Computed values

Pd5Ag2Zn (I4/mmm, tetragonal) | r2SCAN | Pd 4d PDOS at EF (states/eV/Pd atom) 0.79 | Ag 4d PDOS at EF (states/eV/Ag atom) 0.065 | Zn 3d PDOS at EF (states/eV/Zn atom) 0.004